First-principles data

Crystal	Space group	Theory	Remark	Formation energy per atom [eV atom⁻¹]
InSb2Se	P-1	BLYP	doubtful: it includes the strain energy of another functional's geometry	-0.14
monoclinic Ag2Cr2S6Sn	C2/m	r2SCAN	-	-0.65
triclinic BiO5PPb	P-1	HSE06	-	-1.80
triclinic CoNiPd2Sb8	P-1	r²SCAN+rVV10	-	-0.22
Ca2SiTe2Se2	Cmmm	PET-OMat-S (machine-learned potential)	-	-0.92
monoclinic C3Ge3Si2	Cm	BEEF-vdW	-	0.40
Co3AgPd2Sb6	R-3	HSE06	-	-0.14
monoclinic CoTaTe2	P2_1/c	rVV10	-	-0.24
monoclinic GeNi2PdPtSi	P2_1/m	MACE-MPA-0 (machine-learned potential)	-	-0.53
MnFe5Ni6	P4/mmm	r2SCAN	doubtful: it includes the strain energy of another functional's geometry	-0.07
orthorhombic Hf2Ni4Si4Zr	Immm	r2SCAN	-	-0.90
tetragonal AlCu2LaMg	I-4m2	TM	doubtful: it includes the strain energy of another functional's geometry	-0.17
RbSrCl3	Pnma	PET-OMat-S (machine-learned potential)	-	-2.46
tetragonal Al2NiTa	P4/mmm	r2SCAN	-	-0.49
tetragonal CoIr2Ni	I-4m2	MACE-MPA-0 (machine-learned potential)	-	0.02
trigonal Ni2P2Ta	P-3m1	PBEsol	-	-0.71